DFT results

Q: What does LDA + Kubo-Greenwood on PBEsol geometries give for amorphous solid TaC (generated by the melt-quench method, ionic motion neglected) (remark: the same calculation in r2SCAN missed its lab check on glasses; some light atoms bonded to each other; a learned potential made the glass)?
A: The residual resistivity ρ_0 is 209 uOhm cm.